crystal	symmetry	case	method	remark	top zone-centre optical mode [1/cm]
MgSnTi2	P4/mmm	-	DFT-r2SCAN	without LO-TO splitting	299
Nb4Rh4Ga2BiSb	I-4	-	DFT-PBEsol	without LO-TO splitting	251
Cs6OSe2	P-3m1	-	DFT-r2SCAN	without LO-TO splitting	233
Mg2OS	Cmmm	-	r²SCAN+D3(BJ)-ATM	without LO-TO splitting	556
AlGa2Rh3	P4/mmm	-	PET-OMat-S (machine-learned potential)	without LO-TO splitting	323
ordered Cd0.25Hg0.25Zn0.5Te	Cm	+2% uniaxial deformation along [100], cell otherwise fixed	DFT-PBEsol	without LO-TO splitting	171
CdNa2SSnTe3	Cm	lattice parameters set to Na2ZnSnSTe3 values	PET-OMat-S (machine-learned potential)	without LO-TO splitting	309
MoNi5	Cmmm	-	EAM (force field)	without LO-TO splitting	310